First-principles data

With LDA, we obtain for Mg/Sn co-doped zinc-blende GaN (25% Mg and 25% Sn, as fractions of cation sites) (stress-free, one quasi-random Ga24Mg12Sn12N48 cell) (remark: not checked against measurements) an a-axis lattice parameter of 4.616 Å.
Calculations on Pt on Al's site in α-Al2O3 in R-3c (net spin 1 μB at charge -4 and 0 μB at charge -5) with DD-r2SCAN (remark: it has rearranged away from the named sites; one charge is never the lowest (negative U); the same atoms are lower as another defect; an unsure charge correction; one vibration describes it poorly; such barriers missed their lab check, and real ones can be far lower) yield a classical electron trapping barrier from configuration-coordinate potential energy curves, defect charge -4 before capture of 0.01 eV and a nonradiative electron capture barrier in the Marcus approximation, charge state -4 before capture of 0.00 eV.
Calculations on the aqueous oxidation of the Si-P bond of SiH2(OH)-PH2 (a cluster model of phosphorus-doped silicon) by H2O2 with F⁻ (3 further explicit waters, etchant at 1 mol/L, its parts already together, multistep oxidation) with ωB97M-V/SMD//B3LYP-D4 (remark: this method missed its lab check) yield a reactant complex (RC) electronic energy relative to infinitely separated reactants of -41.2 kJ/mol, a ΔEel(separated reactants → TS1, Si–O formation + H transfer) of 5.1 kJ/mol, an electronic energy of the intermediate adduct with respect to the isolated reactants of 3.1 kJ/mol, an electronic energy of the second transition state relative to the separated reactants (P-O forms, Si-P breaks, O-O breaks and 2 H transfers) of 36.0 kJ/mol and a product complex (PC) electronic energy relative to infinitely separated reactants of -457.3 kJ/mol.
With r²SCAN, we obtain for an In atom (bonded to 5 O; to 7 O without the defect; 2.63 Å from the defect) at an O vacancy (charge +2; the missing O was bonded to 2 In, 1 Ga and 1 Zn; nearest metals In at 2.0 Å, Ga at 2.1 Å, In at 2.6 Å, Zn at 2.8 Å and Zn at 3.2 Å) in amorphous In-Ga-Zn oxide (In:Ga:Zn = 3:1:2) (remark: such values missed their lab check, which had only other elements; a learned potential made the glass; includes a lasting rearrangement of the glass) a C_Q (e²qQ/h) of ¹¹⁵In of 286 MHz and an electric field gradient asymmetry parameter of 0.33.
With PBE0-D3(BJ)//ωB97X-D3(BJ), we obtain for an intermediate of the gas-phase ligand exchange Ir(acac)(cod) + BCl3 → Ir(cod)Cl + BCl2OC(CH3)(CHC(CH3)(O)) (singlet, with both the old and the new bonds; acac: acetylacetonate, cod: 1,5-cyclooctadiene) (remark: not checked against measurements) a ΔH(298 K) relative to separated reactants of -44.1 kJ/mol.
Calculations on an ordered monolayer of the aminosilane C15H36N2Si (O-H* + R-SiMe2(NMe2) → O-SiMe2R* + HNMe2, R = 11-aminoundecyl) on α-SiO₂(0001) (quartz) bearing 9.7 geminal Si-OH groups per nm² (2.44 molecules per nm², 2 per cell) with BEEF-vdW on rev-vdW-DF2 geometries (remark: not checked against measurements) yield a reaction energy per molecule relative to the uncoated surface and gas-phase molecules (negative = favorable) of -1.18 eV.
Calculations on a Si_{Hf}-Nb_{Hf} pair in m-hafnia (net spin 1 μB at charge +2 and 0 μB at charge +1) with HSE06 (remark: the same atoms are lower as another defect; the host also self-traps holes; from an extrapolated curve; such barriers missed their lab check, and real ones can be far lower) yield a ΔEb for h⁺ capture (Marcus), initial charge state +1 of 0.14 eV.
Calculations on the etch step *OH + *OH → *O + H2O(g) (H2O forming from OH and a neighbouring OH; once the site has reacted with 2 HBr) on clean bixbyite-type Y₂O₃(111) (1.94 nm² cell) with RPBE//r2SCAN+rVV10 (remark: not checked against measurements; the initial surface may have a lower form) yield a ΔE_rxn (to separated products) of 2.72 eV and a reaction energy with the products still on the surface, before desorption of 1.88 eV.
Calculations on C-on-O substitutional defect near the amorphous HfO₂/amorphous InGa₃Zn₂O₈ heterointerface (0.1 Å into the amorphous HfO2 from interface 1) with HSE06 (remark: one site in one model; one charge is only metastable; this method missed its lab check) yield a thermodynamic charge-state transition energy (-1/-2) measured from the valence band top of amorphous InGa₃Zn₂O₈ of 2.89 eV.
Calculations on a-InGaZnO₄ with interstitial H (168-atom sample no. 8, Fermi level at the conduction band minimum, against ½H2) with HSE06 (remark: a learned potential made the glass; the activation energy is too high, to judge by measurements; corrected for the glass's own relaxation) yield a formation plus migration energy for long-range diffusion, from the lowest-energy site, charge state +1 of 0.30 eV.
With r2SCAN+rVV10, we obtain for a single Cu adatom on Cl-covered Co(0001) (θ_Cl = 0.25 ML) (remark: this method missed its lab check on metal adatoms; a lower site may have been missed; the adatom is metastable, as it's lower once it enters or rearranges the surface; the added element's arrangement is assumed) an atomic adsorption energy with respect to the isolated atom (negative means binding) of -3.015 eV.
With harmonic transition-state theory on rev-vdW-DF2, we obtain for transfer of the cyclo-CH₂CHCHCHCHCH ligand from the Rh adatom of Rh(cyclo-CH₂CHCHCHCHCH)* to the Rh(211) surface (remark: this method missed its lab check on barriers; an adsorbate's ring lies on the surface, and has nearly left its metal) a log10(kf/s⁻¹) at 200 °C of 6.4, a log10(kf/s⁻¹) at 300 °C of 7.5 and a log10(kf/s⁻¹) at 400 °C of 8.3.
With r²SCAN, we obtain for Ti substituted on the Co sublattice at the Si-terminated CoSi₂(111) ‖ Ru(0001) coincidence interface (one solute atom per 0.86 nm², matched at 7:13 surface cells, rotated by 5.2°, Ru strained by 2% and 2%) (remark: this method missed its lab check; an idealized interface, with no sites tried inside the Ru; the conductor would break within itself first) a ΔW_sep per solute atom (Rice-Wang), solute on the Ru fracture surface, negative for embrittlement of 0.72 eV and a Δ(2γ_int), solute on the Ru fracture surface of 0.13 J m⁻².
With B3LYP-D4/C-PCM, we obtain for the second intermediate in the aqueous cleavage of the Si-O bond of SiF3-OAl(OH)3⁻ (a cluster model of a silicate of Al) by acid hydrolysis with H3O⁺ (3 further explicit waters, etchant at 1 mol/L, associative path; at this point: adduct) a d(Si–O) for the bond to the leaving group of 1.712 Å.
With binary-encounter-Bethe (BEB) theory on G0W0 levels//ωB97X-D3(BJ), we obtain for gaseous MoO(acac) (name: (acetylacetonato)oxomolybdenum) (remark: not checked against measurements; a ground state's spin is unsure) a maximum total electron-impact ionization cross section of 23.5 Å² and an energy of the electron-impact ionisation cross-section maximum of 78 eV.
With RPBE, we obtain for zinc at the Σ7 (321)[-111] symmetric tilt grain boundary in fcc iridium (one solute atom per 0.83 nm²) (remark: the same calculation in r2SCAN missed its lab check) an E_seg,min (from a bulk Ir substitutional site, negative if bound) of -0.17 eV.
Calculations on the Hf(N(CH₃)₂)3(SiCl₃) + HN(CH₃)₂ product channel of the gas-phase Hf(N(CH₃)₂)4 + SiHCl₃ reaction with transition-state theory with Eckart tunneling on PBE0-D3(BJ)//ωB97X-D3(BJ) (remark: not checked against measurements) yield a log10 of the high-pressure-limit rate constant (cm³ molecule⁻¹ s⁻¹) at 100 °C of -19.6, a log10 of the high-pressure-limit rate constant (cm³ molecule⁻¹ s⁻¹) at 200 °C of -18.7, a log10 of the high-pressure-limit rate constant (cm³ molecule⁻¹ s⁻¹) at 300 °C of -18.0 and a log10 of the high-pressure-limit rate constant (cm³ molecule⁻¹ s⁻¹) at 400 °C of -17.6.
With HSE06, we obtain for the Cr_{Mg} defect in magnesia (MgO) (net spin 2 μB at charge +2 and 3 μB at charge +1) a mass-weighted displacement ΔQ between charge states +2 and +1 of 1.12 amu^½ Å and a largest shift in atomic position between the relaxed +2 and +1 charge states of 0.11 Å.
Calculations on a surface N atom (bonded to 3 H and Si; donating an H bond to Br, donating 2 H bonds to N; level with the adsorbate-free surface's top heavy atom) beside reacted HBr (split into Br (with no bond to the surface) and H (on N)) on NH₂/NH-terminated β-Si₃N₄(10-10) with 4.5 NH₂ nm⁻² and 4.5 NH nm⁻² (coverage 0.76 per nm²) with PBEsol ΔSCF on r2SCAN+rVV10 geometries (remark: its lab check passed, but had no case like this; other products may be lower) yield a N 1s BE (vs. E_vac of the adsorbate-free surface, one-point calibration to experiment) of 404.16 eV and a N 1s core-level shift with respect to the substrate line of 2.69 eV.
With r²SCAN, we obtain for B diffusion along the Σ19 (116)[1-10] symmetric tilt grain boundary in bcc Mo (remark: this method missed its lab check; may depend on the cell's width) an Ea along [33-1], with any defect formation energy included of 3.30 eV, a change in diffusion activation energy from bulk to boundary (direction of lowest activation energy) of 0.09 eV and a Qgb,min − Q_bulk + E_seg of -3.32 eV.
Calculations on the elementary step C₂H₄* → CH₂CH* + H* on the Al/Cu-terminated θ-CuAl₂(101) surface with harmonic transition-state theory on r2SCAN+rVV10//rev-vdW-DF2 (remark: the same calculation in rev-vdW-DF2 missed its lab check on barriers) yield a log10(kf/s⁻¹) at 200 °C of 2.9, a log10(kf/s⁻¹) at 300 °C of 4.7, a log10(kf/s⁻¹) at 400 °C of 5.9, a base-10 logarithm of the per-site reverse rate constant in s⁻¹ at 300 °C and unit coverages of 1.4 and a log10 of the reaction probability per gas-surface collision at 300 °C of -6.7.
With HSE06 ΔSCF on r2SCAN geometries, we obtain for a S_{C}-O_{C} pair in cubic diamond (carbon) (charge +2, atom: O with 3 C at 1.52 Å, part of the defect) (remark: such values missed their lab check; one k-point can split like atoms by about 0.3 eV) an O 1s binding energy minus that of interstitial oxygen in charge state 0 of 3.78 eV.
With B3LYP-D4/C-PCM, we obtain for the third transition state in the aqueous cleavage of the Ge-O bond of GeF3-OSi(OH)3 (a cluster model of a silicate of Ge) by acid hydrolysis with H3O⁺ (3 further explicit waters, etchant at 1 mol/L, associative path; at this point: H transfer) a d(Ge–O) for the bond to the leaving group of 1.935 Å and a magnitude of the unstable-mode frequency of 362 cm^-1.
Calculations on Si on Hf's site near the interface of HfO2/SiO2 on Si(001) (1.9 Å into the amorphous HfO2 from interface 3, the second interface of SiO2 with HfO2, at a site bonded to 6 O, Fermi level at the VBM of Si, against Si and hcp Hf) with HSE06 (remark: one site in one model; a hybrid's energy for a metal is a doubtful reference; not checked against measurements) yield an E_f (q = 0) of 2.74 eV.
With r²SCAN, we obtain for Ge3N4 in P63/m (β-Si3N4-type structure, in tension along [2-1-10], other stresses relaxed) a bond distance r_Ge–N (bond with the largest elongation, ε_tensile = 12.5%) of 1.957 Å, a bond distance r_Ge–N (bond with the largest elongation, ε_tensile = 15%) of 1.994 Å, a bond distance r_Ge–N (bond with the largest elongation, ε_tensile = 17.5%) of 2.043 Å, a bond distance r_Ge–N (bond with the largest elongation, ε_tensile = 18.8%) of 2.069 Å and a bond distance r_Ge–N (bond with the largest elongation, ε_tensile = 19.4%) of 2.079 Å.
Calculations on the homogeneous gas-phase protolytic reaction between SiH₃N(CH₃)₂ and CH₃CH(CH₃)OH producing SiH₃OCH(CH₃)₂ and HN(CH₃)₂ with transition-state theory with Eckart tunneling on PW6B95-D3(BJ)//ωB97X-D3(BJ) (remark: the same calculation in ωB97M-V missed its lab check on rates) yield a log10 of the high-pressure-limit rate constant (cm³ molecule⁻¹ s⁻¹) at 100 °C of -23.6, a log10 of the high-pressure-limit rate constant (cm³ molecule⁻¹ s⁻¹) at 200 °C of -22.1, a log10 of the high-pressure-limit rate constant (cm³ molecule⁻¹ s⁻¹) at 300 °C of -21.0 and a log10 of the high-pressure-limit rate constant (cm³ molecule⁻¹ s⁻¹) at 400 °C of -20.2.
With binary-encounter-Bethe (BEB) theory on G0W0 levels//ωB97X-D3(BJ), we obtain for gaseous GaFI (name: fluoroiodogallium) (remark: not checked against measurements) an energy of the electron-impact ionisation cross-section maximum of 69 eV.
With r2SCAN+rVV10 with HSE06 band edges, we obtain for Au on As's site in monoclinic As2Se3 in P21/c (on the 4e site with 3 Se neighbours at a mean 2.43 Å, in the growth that favours it most, with chemical potentials relative to the elements of -0.18 eV for Au and -0.34 eV for As) (remark: a lower state may be missing; not checked against measurements) a charge-state +1 formation energy (EF at the VB maximum) of 1.02 eV and a charge-state 0 formation energy (EF at the VB maximum) of 1.35 eV.
With RPBE//rev-vdW-DF2, we obtain for the reaction Ru(acac)2(CO)₂* → Ru(acac)(CO)₂* + acac* on Ru(0001) precovered with 5.0 O per nm² (1.59 nm² cell, acac: acetylacetonate) (remark: a lower path may have been missed; any barrier to entering the layer is left out; DFT didn't follow the whole path) an apparent activation energy relative to the gas-phase reactant of 1.55 eV.
Calculations on an O atom (bonded to 2 In and 2 Zn; 2.64 Å from the defect) at interstitial H (charge +1; as a hydroxyl; nearest metals Zn at 2.3 Å, Zn at 2.3 Å, In at 2.5 Å, In at 2.6 Å and In at 2.7 Å) in a-InZnO (In:Zn = 5:1) with HSE06 on r2SCAN geometries (remark: such values missed their lab check; a learned potential made the glass) yield an oxygen-17 quadrupolar coupling C_Q of -1.00 MHz.
Calculations on the gas-phase protolysis ZnH(C2H5) + H2 → ZnH2 + C2H6 with transition-state theory with Eckart tunneling on r2SCAN-D4//ωB97X-D3(BJ) (remark: the same calculation in ωB97M-V missed its lab check on rates) yield a log10 of the high-pressure-limit rate constant (cm³ molecule⁻¹ s⁻¹) at 100 °C of -31.2, a log10 of the high-pressure-limit rate constant (cm³ molecule⁻¹ s⁻¹) at 200 °C of -27.3, a log10 of the high-pressure-limit rate constant (cm³ molecule⁻¹ s⁻¹) at 300 °C of -24.6 and a log10 of the high-pressure-limit rate constant (cm³ molecule⁻¹ s⁻¹) at 400 °C of -22.6.
With r²SCAN, we obtain for an interstitial H atom near the interface of HfO₂ with GaN(0001) (1.0 Å into the amorphous HfO2 from interface 1, the Ga face, (0001), of GaN against HfO2, bonded to 1 O at charge +1, bonded to 2 Hf at charge -1, Fermi level at the VBM of GaN, against H2 molecules) (remark: one site in one model; the H stays a proton, with its electrons on the stack's own atoms; not checked against measurements) an E_f (q = 0) of 1.60 eV.